Computed values

With r2SCAN+rVV10, we obtain for Sn substituting for S in freestanding pentagonal-structured monolayer PdS2 (remark: depends on the cell's size; a lower bound, as the guest's own compounds aren't counted; not checked against measurements) a formation energy E_f of the neutral defect in the S-rich limit, relative to alpha-Sn of 1.20 eV and a formation energy E_f of the neutral defect in the Pd-rich limit, relative to alpha-Sn of 0.88 eV.
With r2SCAN+rVV10, we obtain for Cu substituting for B in free-standing single-layer h-BN (remark: depends on the cell's size; a lower bound, as the guest's own compounds aren't counted; not checked against measurements) a formation energy of the neutral defect, B-rich, relative to face-centred cubic Cu of 7.58 eV and a formation energy of the neutral defect, N-rich, relative to face-centred cubic Cu of 4.89 eV.
Calculations on carbon ad-atom on a single freestanding sheet of 2H-phase WSe2 with rev-vdW-DF2 (remark: the same atoms are lower as another defect; not checked against measurements) yield a formation energy when neutral (from graphite) of 5.96 eV.
With rev-vdW-DF2, we obtain for C on In's site in free-standing monolayer InSe (remark: not checked against measurements) a formation energy when neutral (from graphite and solid In) of 4.86 eV.
With rev-vdW-DF2, we obtain for H_ad–Pt_Mo complex, free-standing 2H-phase MoS2 single layer (remark: a lower bound, as the guest's own compounds aren't counted; not checked against measurements) a formation energy when neutral (Mo-rich, with Pt from fcc Pt and H from H2 gas) of 4.41 eV and a formation energy when neutral (S-rich, with Pt from fcc Pt and H from H2 gas) of 1.73 eV.
With rev-vdW-DF2, we obtain for Hf vacancy in freestanding monolayer 1T-HfS2 (remark: depends on the cell's size; not checked against measurements) an E_f (q = 0) vs. hcp Hf of 7.17 eV, a formation energy of the neutral defect under Hf-rich conditions of 7.17 eV and a formation energy of the neutral defect under S-rich conditions of 2.45 eV.
With rev-vdW-DF2, we obtain for Te-substitutional Br in freestanding ML 2H-MoTe2 (remark: a carrier spreads over the cell; a lower bound, as the guest's own compounds aren't counted; not checked against measurements) an uncharged-defect formation energy (Mo-rich, μ_Br from solid Br) of 0.47 eV and an uncharged-defect formation energy (Te-rich, μ_Br from solid Br) of 0.73 eV.
Calculations on titanium ad-atom on a single freestanding sheet of 2H-phase MoSe2 with HSE06 (remark: not checked against measurements) yield an E_f (q = 0) vs. hcp Ti of 1.92 eV.
With r2SCAN+rVV10, we obtain for S-substitutional Cl in freestanding ML 2H-WS2 (remark: a lower bound, as the guest's own compounds aren't counted; not checked against measurements) a ΔEf, neutral charge state, W-rich, Cl supplied by Cl2 gas of 0.22 eV and a ΔEf, neutral charge state, S-rich, Cl supplied by Cl2 gas of 1.49 eV.
With rev-vdW-DF2, we obtain for single Hf adatom on a freestanding 1T-HfSe2 monolayer (remark: depends on the cell's size; not checked against measurements) an E_f (q = 0) vs. hcp Hf of 1.59 eV, a formation energy of the neutral defect under Hf-rich conditions of 1.59 eV and a formation energy of the neutral defect under Se-rich conditions of 5.41 eV.
Calculations on As on Se's site in free-standing monolayer 1T-ZrSe2 with r2SCAN+rVV10 (remark: depends on the cell's size; not checked against measurements) yield a formation energy in the 0 charge state from solid As and solid Se of 2.34 eV.